First-principles data

As measured, Ni3Al (Pm-3m) has a formation enthalpy of -153 kJ/mol (298 K, Knudsen effusion mass spectrometry). Within HSEsol, gamma′-Ni3Al (Pm-3m) is found to have a formation energy from the elements of -0.49 eV per atom.
monoclinic InKSe2 (C2/c, No. 15) was studied in AM05, where its a equals 11.542 Å, its unit cell dimension b equals 11.548 Å, its cell length c equals 15.837 Å and its interaxial angle β equals 100.42 degrees.